Computed values

We ran DFT-r2SCAN on Ga on As's site near the interface of Al2O3 on As-terminated GaAs(001) (1.5 Å into the GaAs from interface 2, the lower As-terminated (001) face of GaAs against Al2O3, at a site bonded to 1 Al + 1 As + 2 Ga) (remark: one site in one model; the same calculation in HSE06 missed its lab check) and found that its -1/-2 CTL relative to the GaAs VBM is 0.65 eV.
When oxygen vacancy near the HfO2/GaAs(110) interface (in amorphous HfO2, 2.0 Å from interface 1, where the upper (110) face of GaAs meets HfO2, with 3 bonds to Hf) is calculated with TASK (remark: one site in one model; the glass itself may hold the carrier; the same calculation in HSE06 missed its lab check), the 0/-2 CTL relative to the GaAs VBM is 1.19 eV.